O2 adsorbed on fluorinated rutile TiO2(110), with 5.2 terminal F and 5.2 bridging F per nm² (coverage 0.87 per nm², intact) was studied in r²SCAN+rVV10 (remark: the surface is metastable, as it has a lower form), where its shortest non-bonded adsorbate O to surface Ti distance equals 3.78 Å and its largest change in oxygen-oxygen bond length on adsorption equals 0.000 Å.
Within r²SCAN+rVV10, TiN(111) with a full layer of F in place of the next N layer, with adsorbed H$_2$O (adsorbed without dissociation, 1.08/nm²) (remark: an idealized termination) is found to have a shortest non-bonded adsorbate O to surface Ti distance of 3.60 Å and a largest change in O–H bond distance upon adsorption of 0.001 Å.